Ca4GdO(BO3)3 (No. 8), using the r²SCAN-D3 relaxed structure by HSE06 hybrid DFT (remark: on the structure from r²SCAN+D3) → electronic permittivity 2.92